Simulation summary

r²SCAN+rVV10 run on a-SiO2 (4.1 OH/nm²), band of the O-H stretch of hydrogen-bonded OH bonded to Si (one mode per cell) at the reacting site before the step O-H* + O-MoCl4* → (O)2MoCl3* + HCl (earlier: MoCl5 binds at O-H and loses Cl as HCl), cell covering 1.5 square nanometres (remark: not checked against measurements; one small patch, and a learned potential made the glass) finished: IR intensity per cell with the field normal to the surface = 3.5 km/mol
r²SCAN+rVV10 run on H-terminated Si(110) (apart from the reaction site), band of the umbrella of SiH3 bonded to Si (one mode per cell) at the reacting site after the step SiH3Cl(g) → SiH3* + Cl* (at two bonded surface atoms (bare Si and bare Si)), cell covering 1.3 square nanometres (remark: not checked against measurements; this method's intensities are noisy on Si and Ge, and weak ones by twofold or more; the product may have lower forms) finished: IR intensity per cell with the field normal to the surface = 94 km/mol
PBEsol run on β-Si3N4(0001) with 6.0 Si-H and 6.0 NH per nm², band of the bend of NH bonded to two Si (mixed with the antisymmetric Si-N stretch of NH bonded to two Si; 9 modes per cell), 1.5 nm² cell (remark: not checked against measurements; rough, from few k-points) finished: infrared intensity per cell, sum of the two in-plane polarizations = 2500 km/mol